DFT results

When the F_O–B_Mg center in magnesium oxide (charge state +2) is calculated with DFT (r2SCAN), the ⟨q_Bader⟩ over 2 Mg atoms at 3.6 Å from the defect centre is 1.66 e, the ⟨q_Bader⟩ over 2 O atoms at 3.8 Å from the defect centre is -1.66 e and the Bader partial charge q on one oxygen atom lying 3.9 Å from the defect center is -1.66 e.